Computed values

crystal & system & method & remark & trap energy E_T − E_V for the 0/-2 transition, with respect to the a-InGaZnO₄ valence band [eV] \\
\hline
interstitial O near the amorphous-SiO₂-on-amorphous-InGaZnO₄ interface (model 2) & 6.3 Å into the amorphous InGaZnO4 from interface 2, bonded to 1 Ga + 1 In + 1 Zn at charge +2, bonded to 1 Ga + 1 In + 1 Zn at charge -2 & HISS & one site in one model; the defect moves or rebonds away from this site; not converged with the cell's size; its depth differs with its charge; the same calculation in HSE06 missed its lab check & 2.24 \\